Simulation summary

| compound | space group | functional | result |
|---|---|---|---|
| cubic Br6K2S | Fm-3m | DFT-HSE06 | calculated band-gap energy 1.91 eV |
| orthorhombic MgPa2S5 | Pbam | DFT-r2SCAN | minimum magnesium–sulfur bond distance d_min 2.53 Å; minimum protactinium–sulfur bond distance d_min 2.77 Å |
| orthorhombic MgSc6Zn5 | Immm | DFT-r2SCAN | shear modulus μ 46.6 GPa; modulus of elasticity in tension 116 GPa; Poisson's coefficient ν 0.24; density ρ 4.49 g/cm³; bulk modulus (K) 75.4 GPa; universal anisotropy factor AU 1.3 |
| tetragonal AgAu7Ga2Sn2 | I4/mmm | DFT-r2SCAN | intraband plasma frequency 5.16 eV; √⟨v_F²⟩ 8.44 ×10⁵ m/s; resistivity–mean free path product (ρλ) 17.6 ×10⁻¹⁶ Ω m²; ħω_p,min 3.44 eV; maximum plasma energy ħω_p 5.84 eV; product of resistivity and electron mean free path along the most favourable axis 14.0 ×10⁻¹⁶ Ω m² |
| tetragonal Cu2EuNbO8Sr2 | I4/mcm | DFT-r2SCAN | Eu magnetic moment 6.06 μ_B |
| Fr2MnI6 | Fm-3m | r2SCAN+U+rVV10 | volume-normalised absorption cross-section of a small spherical particle in water over 400–700 nm 5.6 μm²/μm³; volume-normalised absorption cross-section of a small spherical particle in water over 700–1350 nm 17 μm²/μm³ |
| monoclinic CsDyMo2O8 | P2/c | DFT-r2SCAN | elastic modulus c11 50.3 GPa; elastic modulus c12 30.4 GPa; elastic modulus c13 18.8 GPa; elastic modulus c22 112 GPa; elastic modulus c23 29.0 GPa; elastic modulus c33 65.2 GPa |
| monoclinic CuF2O2 | C2/m | r2SCAN+rVV10 | average Bader volume of Cu 9.7 Å^3; average Bader volume of O 14.2 Å^3; average Bader volume of F 13.5 Å^3 |
| monoclinic CuF6Na2Ni | P2_1/c | r2SCAN+U | volume 11.5 A^3/atom |
| tetragonal Al4GeLa2Pt3 | P-4m2 | DFT-r2SCAN | volume 19.7 A^3/atom |
| Y2Pt4CuSb3 | P-4m2 | DFT-r2SCAN | reflectivity for light of wavelength 450 nm 42 %; reflectivity for light of wavelength 550 nm 44 %; reflectivity for light of wavelength 633 nm 43 %; reflectivity for light of wavelength 650 nm 44 % |
| tetragonal AlCa2Mg5Zn2 | P4/mbm | DFT-r2SCAN | zinc 3d occupation number per atom 10; zinc 3d band centre (filled states only, Fermi level at zero) -7.52 eV; aluminum 3p occupation number per atom 3.4; aluminum 3p band centre (filled states only, Fermi level at zero) -2.00 eV |